DFT-r2SCAN gives the (001) face of YNiIn2 in Cmcm (d_slab = 10.9 Å) a surface energy γ of 1.41 J/m2.
DFT-HSE06 predicts that the (100) surface of MgZnS2 in Pmn21 (11.7 Å film) has an ionization potential (IP) of 6.94 eV.
DFT-HSE06 gives the (001) surface of NiAl12 in Im-3 (11.2 Å film) (remark: doubtful: it includes the strain energy of another functional's geometry) a surface energy γ of 0.96 J/m2.
DFT-HSE06 gives the (001) face of RhPt8Al2 in C2/m (d_slab = 5.9 Å) a computed E_gap of 0.00 eV.
r2SCAN+rVV10 predicts that a F atom occupying a B lattice site (F_B) in CrB-type NiB (substituted fraction x = 1/12) has a ΔE_sub of 0.48 eV.
LDA+SOC predicts that a (001) slab of Au3In (approximately 10 Å thick) has a WF of 4.96 eV.
HISS gives a Ge atom occupying a Si lattice site (Ge_Si) (3-fold site) in Ca2RuSi2 in C2/m (substituted fraction x = 1/12) an electronic DOS in a window of about ±0.4 eV centered on the Fermi energy of 0.364 states/eV per atom.
DFT-PBEsol predicts that Cd5Se3Te2 in I-4m2 has a mean atomic volume of 30.4 Å^3/atom.